[r²SCAN+rVV10] HgB2O3F2 (Cm, #8): magnetic moment = 0.0 μB/atom
[a learned potential, which relaxed it where DFT didn't] Cu2Hg3S2Cl6 (P-1, #2): MLIP-relaxed volume = 25.21 Å3/atom, formation energy (MLIP relaxation, no DFT) = -0.568 eV/atom, distance to the convex hull for the structure optimised solely with a machine-learnt potential = 62 meV atom⁻¹
[r²SCAN+rVV10] PbTaO4 (Cc): calculated VBM–CBM gap = 2.2 eV
[r²SCAN+rVV10] RbAuBr3Cl (Pc): ρ_calc = 4.95 g cm⁻³, cohesive energy Ec = 2.68 eV/atom; vs experiment: RbAuBr3Cl (phase not stated): density = 4.7 g/cm³ (pycnometry)
[r2SCAN] SrCaMnP2 (Cc): magnetic moment = 0.0 μB/atom
[r2SCAN] MgMnN2 (I-42d): mean atomic volume = 12 Å3/atom
[r2SCAN] YPtAs (P63/mmc, #194): shear elastic modulus = 49 GPa, elastic modulus = 130 GPa
[PBE] Lu3S4 (Pm-3m, #221): mean atomic volume = 22 Å3/atom
[r2SCAN] HfMoSb4 (Cm): E_form = -0.2 eV/atom
[HSE06] TlMn3O6 (C2/m): calculated minimum vertical gap between the valence and conduction bands = 1.92 eV
[G0W0@r²SCAN] Cs3AlO3 (P21/c, #14): calculated difference between the direct and fundamental G0W0 band gaps without excitonic effects = 0.00 eV
[r²SCAN+rVV10] Zr2IBr3 (P3m1, #156), gap: HSE06, wavelength: 589, thickness: 500: calculated EP at the smallest direct gap = 0.09 eV